{"compound": "TiMoSeTe3", "space_group": "P3m1", "system": "neutral Te vacancy (site 2 of 6), 36-atom cell", "method": "PBEsol", "remark": "doubtful: the cell, or its vacuum, may be too small for this result", "DOS within ~0.4 eV of E_F [states/eV per atom]": 0.371}
{"compound": "D019 Ti3In", "space_group": "P63/mmc", "system": "Ca substituting for In, 1 in 6", "method": "PBEsol", "DOS within ~0.4 eV of E_F [states/eV per atom]": 1.284}
{"compound": "Ti₄Fe₃Pd", "space_group": "#123", "system": "neutral iron vacancy (V_Fe) (site 1 of 3), simulation box of 32 atoms", "method": "PBEsol", "DOS within ~0.4 eV of E_F [states/eV per atom]": 0.835, "spin polarization P close to the Fermi level [%]": 5.32, "net spin magnetisation per cell [μ_B]": 0.563, "maximum atom-resolved spin moment [μ_B]": 0.309}
{"compound": "TaW₅Mo₂", "space_group": "#139", "system": "neutral molybdenum vacancy (V_Mo), simulation box of 32 atoms", "method": "PBEsol", "DOS within ~0.4 eV of E_F [states/eV per atom]": 0.509}
{"compound": "Y4AlCl5", "space_group": "P-1", "method": "HSE06", "DOS within ~0.4 eV of E_F [states/eV per atom]": 0.256}
{"compound": "TaNiGe", "space_group": "#62", "method": "optB86b-vdW", "DOS within ~0.4 eV of E_F [states/eV per atom]": 0.555}
{"compound": "Zr₄Ti₂Ge₃", "space_group": "#38", "method": "OFR2", "DOS within ~0.4 eV of E_F [states/eV per atom]": 0.735}
{"compound": "MgPt₂Al", "space_group": "#123", "system": "neutral antisite platinum on the aluminum sublattice (Pt_Al), simulation box of 32 atoms", "method": "PBEsol", "DOS within ~0.4 eV of E_F [states/eV per atom]": 0.262}
{"compound": "MnGaGe", "space_group": "#129", "system": "substitutional zirconium impurity at the manganese site (Zr_Mn), 12.5% Zr-doped", "method": "PBEsol", "DOS within ~0.4 eV of E_F [states/eV per atom]": 0.500, "spin polarization P close to the Fermi level [%]": -2.41, "net spin magnetisation per cell [μ_B]": 14.74, "maximum atom-resolved spin moment [μ_B]": 2.296}
{"compound": "SrAgSi", "space_group": "P63/mmc", "system": "Ca substituting for Sr, 1 in 8", "method": "PBEsol", "DOS within ~0.4 eV of E_F [states/eV per atom]": 0.703}
{"compound": "Sc₃Cu₄Ge₄", "space_group": "#71", "system": "substitutional lithium impurity at the copper site (Li_Cu), 25% Li-doped", "method": "HISS", "DOS within ~0.4 eV of E_F [states/eV per atom]": 0.172}
{"compound": "HfCo₂BSi", "space_group": "#107", "method": "r2SCAN", "DOS within ~0.4 eV of E_F [states/eV per atom]": 0.429}
{"compound": "Hf₃Zr₂Ge₃", "space_group": "#193", "system": "substitutional titanium impurity at the zirconium site (Ti_Zr), substitution level 1/8", "method": "HSE06", "DOS within ~0.4 eV of E_F [states/eV per atom]": 0.378}
{"compound": "LaPtCu4", "space_group": "P-6m2", "system": "Ag substituting for Pt, 1 in 6", "method": "MS-B86bl", "DOS within ~0.4 eV of E_F [states/eV per atom]": 0.477}
{"compound": "Ti5Nb3C4", "space_group": "Cm", "system": "neutral C vacancy (site 3 of 3), 24-atom cell", "method": "PBEsol", "DOS within ~0.4 eV of E_F [states/eV per atom]": 0.719}
{"compound": "Hf3Ta2NbC6", "space_group": "P-1", "system": "neutral C interstitial, 24-atom cell", "method": "HSE06", "DOS within ~0.4 eV of E_F [states/eV per atom]": 0.192}
{"compound": "TiMo₂Mn", "space_group": "#216", "system": "substitutional vanadium impurity at the manganese site, substitution level 1/8", "method": "PBEsol", "DOS within ~0.4 eV of E_F [states/eV per atom]": 0.746}
{"compound": "Hf2CrB6", "space_group": "P-31m", "system": "Ta substituting for Hf, 1 in 6", "method": "r2SCAN", "DOS within ~0.4 eV of E_F [states/eV per atom]": 0.197, "spin polarization P close to the Fermi level [%]": 49.10, "net spin magnetisation per cell [μ_B]": 7.188, "maximum atom-resolved spin moment [μ_B]": 2.484}
{"compound": "Ag₄Cu", "space_group": "#139", "system": "neutral antisite copper on the silver sublattice (Cu_Ag) (next to 8 Ag and 4 Cu), simulation box of 25 atoms", "method": "HSE06", "DOS within ~0.4 eV of E_F [states/eV per atom]": 0.224}
{"compound": "La₂PdPtPAsO₂", "space_group": "#25", "method": "r2SCAN", "DOS within ~0.4 eV of E_F [states/eV per atom]": 0.374, "excess enthalpy over a mechanical mixture of P4mm La₂Pd₂PAsO₂ and P4mm La₂Pt₂PAsO₂ [meV atom⁻¹]": -10.89}
{"compound": "ZnGa3Al12", "space_group": "P4/mmm", "system": "neutral Al vacancy (site 2 of 5), 32-atom cell", "method": "PBEsol", "DOS within ~0.4 eV of E_F [states/eV per atom]": 0.410}
{"compound": "Lu₂Hf₄C₃N₃", "space_group": "#10", "method": "r2SCAN", "DOS within ~0.4 eV of E_F [states/eV per atom]": 0.145}
{"compound": "La2CoSi", "space_group": "R3m", "method": "v2-sregTM", "DOS within ~0.4 eV of E_F [states/eV per atom]": 1.186}
{"compound": "UAuCu₄", "space_group": "#216", "system": "neutral antisite copper on the uranium sublattice (Cu_U), simulation box of 24 atoms", "method": "HISS", "remark": "not the ground state", "DOS within ~0.4 eV of E_F [states/eV per atom]": 0.348, "spin polarization P close to the Fermi level [%]": 7.09, "net spin magnetisation per cell [μ_B]": 7.167, "maximum atom-resolved spin moment [μ_B]": 1.982}